Calculations on a neutral Mg vacancy in wurtzite MgO [P63mc] (36-atom cell, Mg-rich) with DFT-PBEsol yield a defect formation energy of 8.9 eV.
With PBE+D3(BJ), we obtain for a trigonal InGaAlAs3(11-20) slab [P3m1, No. 156] (film thickness 6.2 Å) an ionization energy of 5.0 eV.